{"compound": "NiBi₂", "space_group": "P31m", "system": "cell parameters taken from PtBi₂", "method": "WC", "remark": "doubtful", "DOS within ~0.2 eV of E_F [states/eV per atom]": 0.544}
{"compound": "ordered Ga₀.₅In₀.₅Sb", "space_group": "P3m1", "method": "r2SCAN meta-GGA", "remark": "without LO-TO splitting", "maximum zone-center phonon frequency (no LO-TO splitting) [cm^-1]": 208}